[rVV10] TaSn4S7Se3 (space group P3m1), neutral S interstitial, 45-atom cell, from the pure elements: formation enthalpy = 1.17 eV
[vdW-DF] Hf2TaS2Se4 (space group #156), neutral Se-on-S antisite (Se_S) (next to 3 Ta), 36-atom cell, μi = μi(pure element) (remark: doubtful: it includes the strain energy of another functional's geometry): formation enthalpy = 0.65 eV
[GGA-PBEsol] K2Sn2S5 (space group #15), neutral S vacancy (V_S) (site 3 of 3), 36-atom cell, μi = μi(pure element): formation enthalpy = 1.17 eV
[r²SCAN] Ca3Pd7Ag2 (space group #12), neutral Ca vacancy (V_Ca) (16-fold site), 36-atom cell, μi = μi(pure element): formation enthalpy = 3.10 eV